Ni4PtGe (P-6m2, #187) / PBEsol / enthalpy of formation -0.1 eV/atom
GePbCSn (P-4m2, #115), (001)-plane biaxial strain: -2.4% / PET-OMAD-S (machine-learned potential) / strain energy Es 7.171 meV per atom / mean in-plane normal stress in the tension-positive convention -2.109 GPa
CsH2SbO4 (P2_1, #4), (001)-plane biaxial strain: -2.25% / PBE / strain energy Es 2.476 meV per atom / mean in-plane normal stress in the tension-positive convention -0.875 GPa
Y6InAlN8 (C2/m, #12), +1.5% strain along [100], no Poisson relaxation / PBEsol / lowest zone-center optical phonon frequency (negative if imaginary) -61.94 1/cm
Be3MgO4 (I-42m, #121) / PBE / G_Hill 99.26 GPa / Hill-averaged Young's modulus 251.2 GPa / elastic stiffness coefficient c11 277.3 GPa / elastic stiffness coefficient c12 128.6 GPa / elastic stiffness coefficient c13 140.7 GPa
ordered In0.6Ga0.4As (R3m, #160), (11-20)-plane biaxial strain: +0.8% / r²SCAN / strain energy Es 1.223 meV per atom / mean in-plane normal stress in the tension-positive convention 0.967 GPa
ordered In0.75Ga0.25Te, freestanding sheet, lattice parameters set to In3GaSe4 values / PBEsol (remark: doubtful) / electron affinity 3.8 eV
Fe4Co3Pd (P4/mmm, #123) / PBE / enthalpy of formation 0.0 eV/atom
NbGe (Fm-3m, #225) / LDA / D_calc 8.020 g/cc / mean nearest-neighbour (NN) spacing 2.578 angstrom / cell parameter a 5.156 angstrom / mean distance d_avg of the 6 nearest atoms from the Nb site 2.578 angstrom
CrHfN2 (P4/mmm, #123) / PBE / net spin moment 0.7 μB/atom
ScGdO3 (P3m1) / MACE-MPA-0 (machine-learned potential) / lowest zone-center optical phonon frequency (negative if imaginary) 134.5 1/cm
GaAlNAs (Cm, #8), Cm-ordered, unlike-pair fraction 58% / PBE / density of states within about 0.4 eV of the Fermi energy 0.051 states/eV per atom
LiRh4Au2Cd (Pmmm) / PET-OMat-S (machine-learned potential) / bulk modulus 136 GPa
ThSbTe (P4/nmm) / r2SCAN+SOC / calculated energy band gap 0.0 eV
Ta3W2C5 (R-3m, #166), at p = 4 GPa / MACE-MPA-0 (machine-learned potential) / cell volume per atom 11 Å³ per atom
LiBiO3 (R-3c, #167), at p = 8 GPa / PBEsol / cell volume per atom 11 Å³ per atom
ordered W0.6Mo0.4N (Cm, #8), +1% biaxial strain in (100), no Poisson relaxation / PBEsol / density of states within about 0.2 eV of the Fermi energy 0.515 states/eV per atom / strain energy Es 5.347 meV per atom / mean in-plane normal stress in the tension-positive convention 8.274 GPa
rock-salt ScS (Fm-3m), +2% biaxial strain in the (001) plane, other dimensions held / WC / lowest zone-center optical phonon frequency (negative if imaginary) 281.2 1/cm
CdMnS2 (Cm, #8), uniaxial strain ∥ [100]: +0.8% / PET-OMat-S+D3(BJ) (machine-learned potential) / strain energy Es 0.184 meV per atom / σ (uniaxial, tension positive) 0.329 GPa
PtPdS4, sheet, -3% biaxial strain in its plane / PBE0@PBE / calculated minimum direct energy gap 2.694 eV
MgZnSe2 (P63mc), +2.4% biaxial strain in the (0001) plane / LDA / cell volume per atom 24 Å³ per atom
Al2PSb (R3m), -1% biaxial strain in the (0001) plane / MACE-MPA-0 (machine-learned potential) / strain energy Es 2.055 meV per atom / mean in-plane normal stress in the tension-positive convention -1.341 GPa
InGa2N3 (Imm2) / PBEsol / calculated energy band gap 0.7 eV
Ta2W2MoN5 (P3m1), +0.8% biaxial strain in the (0001) plane / PET-MAD-S 1.6 (machine-learned potential) / cell volume per atom 11 Å³ per atom